{"formula": "substitutional Co at the Al site of the Σ5 (310)[001] symmetric tilt grain boundary in CsCl-type RuAl", "case": "one impurity atom per 0.84 nm²", "xc": "r2SCAN", "remark": "not checked against measurements; the host has moments that may be an artifact", "ΔW_sep per solute atom (Rice-Wang), as-cleaved solute site, negative for embrittlement [eV]": 0.38, "W_sep(segregated) − W_sep(clean), as-cleaved solute position [J m-2]": 0.07, "segregation energy at the free surface without solute redistribution after cleavage, zero at a substitutional site in bulk RuAl (negative = segregates) [eV]": 0.14}
{"formula": "Ge(110) covered with hydrogen except at the reacting site", "case": "band of the symmetric P-H stretch of PH2 bonded to Ge (one mode per cell) at the reacting site after the step PH3(g) → PH2* + H* (at two bonded surface atoms (bare Ge and bare Ge)), computational cell 1.4 nm² in area", "xc": "PBEsol", "remark": "not checked against measurements; the product may have lower forms", "surface-normal component of the infrared intensity per cell [km/mol]": 0.3}
{"formula": "gaseous ZnBr2", "case": "name: zinc dibromide", "xc": "ωB97X-D3(BJ)", "E_ZPE [eV]": 0.050}
{"formula": "Mg/Hf co-substituted AlN in the layered hexagonal phase, kept flat, with cation-site fractions of 12.5% and 12.5%, respectively", "case": "no applied stress, one SQS realization with cell contents Al36Mg6Hf6N48", "xc": "LDA", "remark": "not checked against measurements", "ΔE relative to wurtzite [meV per formula unit]": 74.6}
{"formula": "ZrO2 (polar orthorhombic, No. 29) doped with Sc on 3.12% of cation sites and Cl on 1.56% of anion sites", "case": "no applied stress, one SQS realization with cell contents Zr31ScO63Cl", "xc": "r2SCAN+rVV10", "remark": "not checked against measurements", "mean electronic dielectric constant": 5.08}
{"formula": "cubic Mo", "sg": "Im-3m", "case": "under uniaxial compression along [111], all other stress components relaxed", "xc": "r2SCAN", "energy increase ΔE over the unstrained state at 0.8% compressive strain [meV/atom]": 0.9, "energy increase ΔE over the unstrained state at 2% compressive strain [meV/atom]": 5.7, "energy increase ΔE over the unstrained state at 4% compressive strain [meV/atom]": 24.9, "energy increase ΔE over the unstrained state at 6% compressive strain [meV/atom]": 60.6, "energy increase ΔE over the unstrained state at 8% compressive strain [meV/atom]": 116.1, "energy increase ΔE over the unstrained state at 10% compressive strain [meV/atom]": 195.4}
{"formula": "the second intermediate in the aqueous cleavage of the Si-O bond of Si(OSiH3)(OH)2-OSiH3 (a cluster model of SiO2) by water (helped by H3PO4)", "case": "3 further explicit waters, etchant at 1 mol/L, associative path; at this point: adduct", "xc": "ωB97M-V/SMD//B3LYP-D4", "Si(central)–O(leaving) Wiberg index": 0.50, "partial charge on the central Si from IAO population analysis [e]": 1.86, "IAO charge q(O) of the leaving atom [e]": -0.99}
{"formula": "SiH3SiH2SiH2 adsorbed on Si-terminated NbSi2(10-12)", "xc": "RPBE//rev-vdW-DF2", "remark": "the same calculation in rev-vdW-DF2 missed its lab check; some starts fell apart, so it may be short-lived", "E_form using SiH4 gas and H2 gas as references [eV]": -0.43}
{"formula": "Ru(0001) with adsorbed SiF3", "xc": "rev-vdW-DF2", "remark": "this method missed its lab check", "formation energy referenced to gas-phase HF, SiH4 and H2 [eV]": -4.95}
{"formula": "methylated amorphous SiO2 (a model of SiOCH), with 2.8 Si-CH3 and 1.4 OH per nm²", "case": "SnCl4 adsorbed, 1.45 nm² cell", "xc": "transition-state theory on rev-vdW-DF2//r2SCAN+rVV10", "remark": "not checked against measurements; one patch of a glass that a learned potential made; the slab may have a lower form", "log10 of the rate coefficient for molecular desorption in s⁻¹ at 150 °C": 12.9}
{"formula": "bare buckled-dimer Si(100)-p(2×2) surface", "case": "band of the rock of CH3 bonded to Si (the highest in wavenumber of 3 such; 3 modes per cell) at the reacting site after the step SiMe3Cl → SiMe3* + Cl*, computational cell 1.2 nm² in area", "xc": "r2SCAN+rVV10", "remark": "the product may have lower forms", "harmonic wave number of the lowest-energy mode in the band [cm-1]": 843, "harmonic vibrational frequency of the band's highest mode [cm-1]": 859}
{"formula": "wurtzite AlN", "sg": "P63mc", "case": "interstitial Au", "xc": "G0W0@r2SCAN + r2SCAN relaxation energies", "remark": "a lower state may be missing; spin-orbit coupling matters here, and is left out; less sure for a partly filled d or f shell; a charge may not be stable; the host's gap may be too narrow; not converged with the cell's size; not checked against measurements", "(0/+) level relative to the valence band maximum [eV]": 4.53, "(−/0) level relative to the valence band maximum [eV]": 4.51}
{"formula": "the aqueous cleavage of the Ta-O bond of TaO(OH)2-OTaO(OH)2 (a cluster model of Ta2O5) by HF2⁻", "case": "3 further explicit waters, etchant at 1 mol/L, a path on which the metal first binds the new group", "xc": "B3LYP-D4/C-PCM", "remark": "this method missed its lab check; rough, as its top isn't a saddle; the metal has fewer neighbors than in many solids, so may react far more easily than its film; the metal may hold too few waters; ωB97M-V's barriers on metals are below measured ones; forms with a further bridge, which can be much lower, were left out", "free-energy increase ΔG at 25 °C between the two states identified by ωB97M-V as setting the barrier [kJ/mol]": 67.9}
{"formula": "gas-phase dissociative electron attachment e⁻ + GeMe2(iPr) → GeMe2 + iPr⁻", "xc": "PBE0-D3(BJ)//ωB97X-D3(BJ)", "remark": "not checked against measurements; a structure keeps a stray imaginary mode", "thermodynamic energy threshold E_thr at 0 K [eV]": 2.18}
{"formula": "TiBr4 adsorbed on Al-terminated Al3Ti(110)", "xc": "optB88-vdW//rev-vdW-DF2", "remark": "the same calculation in rev-vdW-DF2 missed its lab check on binding energies; the program warned about an electronic state", "free energy of adsorption with harmonic vibrational contributions at 200 °C and 10 Pa [eV]": -0.95, "free energy of adsorption with harmonic vibrational contributions at 300 °C and 10 Pa [eV]": -0.68, "free energy of adsorption with harmonic vibrational contributions at 400 °C and 10 Pa [eV]": -0.41}
{"formula": "a-InGaZnO (In:Ga:Zn = 5:1:3)", "case": "O atom (bonded to 2 In and 2 Zn; 3.16 Å from the defect) at interstitial H (charge +1; as a hydroxyl; nearest metals Zn at 2.4 Å, In at 2.7 Å, In at 2.9 Å, In at 2.9 Å and In at 2.9 Å)", "xc": "r2SCAN", "remark": "such values missed their lab check; a learned potential made the glass; includes a lasting rearrangement of the glass", "¹⁷O quadrupole coupling C_Q (eQV_zz/h) [MHz]": 2.08, "ηQ": 0.58}
{"formula": "isolated neutral As–Lu diatomic system", "case": "lowest electronic state found, classical scattering, repulsive part of the potential, vs. center-of-mass energy", "xc": "scalar-relativistic CCSD(T)", "remark": "not checked against measurements", "momentum-transport cross section for collisions at 100 eV [Å²]": 4.64, "momentum-transport cross section for collisions at 300 eV [Å²]": 2.96, "momentum-transport cross section for collisions at 1000 eV [Å²]": 1.67}
{"formula": "amorphous In-Zn oxide (In:Zn = 1:2)", "case": "H atom (neighbours Zn at 1.70 Å (which has 4 O), In at 1.96 Å (4 O); nearest O at 2.17 and 2.39 Å) at interstitial H (charge 0; as H on metal; nearest metals Zn at 1.7 Å, In at 2.0 Å, Zn at 2.3 Å, In at 2.8 Å and In at 2.9 Å)", "xc": "r2SCAN", "remark": "a learned potential made the glass; the structure isn't a minimum in HSE06; this form is never the stable one in HSE06", "isotropic hyperfine constant A_iso of ¹H [MHz]": 575, "principal value of A(¹H) with the smallest magnitude [MHz]": 573, "intermediate-magnitude principal value of the ¹H hyperfine tensor [MHz]": 574, "strongest principal hyperfine coupling to the hydrogen-1 nucleus [MHz]": 578}
{"formula": "I⁻ + SnFI⁺ ion-pair channel of gas-phase SnFI2 under electron impact", "xc": "B2GP-PLYP-D3(BJ)//ωB97X-D3(BJ)", "remark": "not checked against measurements", "thermodynamic energy threshold E_thr at 0 K [eV]": 7.07}
{"formula": "gaseous CoCl", "xc": "PBE0-D3(BJ)", "d(Co-Cl), centre to ligand [angstrom]": 2.074, "IAO atomic charge at the Co centre [e]": 0.57, "QTAIM charge on the central Co [e]": 0.59}
{"formula": "adsorption structure of CH4 on bare, non-hydroxylated m-HfO2(001)", "case": "non-dissociative adsorption, θ = 0.95 nm⁻²", "xc": "r2SCAN+rVV10", "remark": "the surface is metastable, as it has a lower form", "shortest H_ads–Hf_surf bond distance [angstrom]": 2.57, "largest Δr(C–H) upon adsorption [angstrom]": 0.009}
{"formula": "a-InZnO (In:Zn = 1:3)", "case": "Zn atom (bonded to 3 O; to 4 O without the defect; 1.78 Å from the defect) at an O vacancy (charge 0; the missing O was bonded to 1 In and 3 Zn; nearest metals Zn at 1.8 Å, Zn at 1.8 Å, Zn at 1.8 Å, In at 2.2 Å and Zn at 3.1 Å)", "xc": "r2SCAN", "remark": "such values missed their lab check; a learned potential made the glass; includes a lasting rearrangement of the glass", "⁶⁷Zn quadrupolar coupling constant C_Q [MHz]": 15.8, "ηQ": 0.70}
{"formula": "SiCl4(ads) on TiSi(210) (Si-term., b < c < a)", "xc": "RPBE//rev-vdW-DF2", "remark": "the same calculation in rev-vdW-DF2 missed its lab check", "energy of adsorption (negative = exothermic) [eV]": 0.23, "formation energy referenced to gas-phase HCl, SiH4 and H2 [eV]": -2.52}
{"formula": "gaseous InMe2(SH)", "case": "name: dimethyl(sulfanyl)indium", "xc": "ωB97M-V//ωB97X-D3(BJ)", "remark": "not checked against measurements", "vertical ionization energy [eV]": 9.24, "IP_ad [eV]": 8.61, "EA_adiab [eV]": 0.60, "first VDE of the corresponding monoanion [eV]": 1.44}